We ran r2SCAN meta-GGA on scandium trialuminide (space group Pm3̄m) (L12 structure, equal triaxial tension) (remark: past the first instability in r2SCAN) and found that its shortest Al–Al bond length at peak stress among bonds present in the unstrained crystal is 3.29 Å, its max. Al-Al interatomic distance at max. stress (zero-strain neighbor list) is 3.29 Å, its minimum Al–Sc distance at maximum stress among atoms that are neighbors in the unstrained crystal is 3.29 Å and its largest separation of initially neighbouring aluminum and scandium atoms at the highest stress reached is 3.29 Å.